Simulation summary

PBEsol ΔSCF on r2SCAN+rVV10 geometries run on clean, distorted cubic TaN(100) surface, surface Ta atom (bonded to 5 N, and to Cl of the adsorbate; 0.7 Å below the adsorbate-free surface's top heavy atom; one of 2 alike) beside intact adsorbed TaCl5, adsorbate coverage of 0.65 per nm² (remark: its lab check passed, but had no case like this; the thin slab distorts; the surface is metastable, as it has a lower form; the slab is probably too thin, so it may be 0.4 eV off) finished: Ta 4f7/2 core-level shift with respect to the substrate line = 0.02 eV